| compound | symmetry | method | mean atomic volume [Å³/atom] |
|---|---|---|---|
| HfPdNiGa | F4̄3m, no. 216 | GGA-PBEsol | 14.8 |